Simulation summary

YCrO3 (space group Pnma), (001) face, 5.2 Å film / GGA-PBEsol (remark: not the ground state) / magnetic moment: 0.60 Bohr magnetons per atom
CoNiAl2 (space group P4/mmm) / WC / magnetic moment: 0.13 Bohr magnetons per atom
Ca2CrReO6 (space group Fm-3m) / SCAN (remark: doubtful) / magnetic moment: 0.10 Bohr magnetons per atom
Fe2Co2PtNi (space group Amm2), (010) surface, 3.6 Å film / GGA-PBEsol / magnetic moment: 1.74 Bohr magnetons per atom
CoCu2 (space group I4/mmm), (001) surface, 16.9 Å film / RPBE / magnetic moment: 0.55 Bohr magnetons per atom
VOCl (space group Pmmn), sheet, 1 layer / RPBE / magnetic moment: 0.67 Bohr magnetons per atom
Ti4CrWN6 (space group C2/m) / TPSS / magnetic moment: 0.17 Bohr magnetons per atom
Cr2MoS6 (space group C2/m), sheet, 1 layer / PBE+D3(BJ) / magnetic moment: 0.14 Bohr magnetons per atom
Co2PtAl (space group Pmmm) / GGA-PBE / magnetic moment: 0.64 Bohr magnetons per atom
MnCu5 (space group P2/m) / GGA-PBE / magnetic moment: 0.60 Bohr magnetons per atom
VSeTe (space group P-3m1), two-dimensional (2D) nanosheet, 3 layers / PBE+D2 / magnetic moment: 0.29 Bohr magnetons per atom
CsCrS2 (space group R-3m), (11-20) face, 7.3 Å film / r2SCAN meta-GGA / magnetic moment: 0.75 Bohr magnetons per atom
Fe2ZnGe (space group P4/mmm) / GGA-PBEsol / magnetic moment: 0.38 Bohr magnetons per atom
rutile MnF2 (space group P4_2/mnm), (001) face, 9.9 Å film / HSE03 (remark: not the ground state) / magnetic moment: 1.67 Bohr magnetons per atom
H4MnO2BrCl (space group Cm) / HSE06 hybrid DFT / magnetic moment: 0.56 Bohr magnetons per atom
CrF2 (space group P2_1/c) / HSE06 hybrid DFT / magnetic moment: 1.33 Bohr magnetons per atom
VSe2 (space group P-3m1) / LDA (VWN) (remark: not the ground state) / magnetic moment: 0.00 Bohr magnetons per atom
α-Co (space group P6_3/mmc) / r2SCAN meta-GGA / magnetic moment: 1.74 Bohr magnetons per atom [measured: saturation moment per atom 1.72 μB (from saturation magnetisation)]
TiAuCu2 (space group P4/mmm), (110) face, 4.5 Å film / BLYP / magnetic moment: 0.12 Bohr magnetons per atom
FeNiCu (space group P3m1), (11-20) face, 6.2 Å film / r2SCAN meta-GGA / magnetic moment: 1.22 Bohr magnetons per atom
Cd2AlCr3S8 (space group R-3m) / WC / magnetic moment: 0.64 Bohr magnetons per atom
MnS2 (space group Pa-3) / r2SCAN meta-GGA / magnetic moment: 0.33 Bohr magnetons per atom
Cs2IrCl6 (space group Fm-3m) / GGA-PBE / magnetic moment: 0.11 Bohr magnetons per atom
CoCu3 (space group Cmcm) / GGA-PBEsol / magnetic moment: 0.39 Bohr magnetons per atom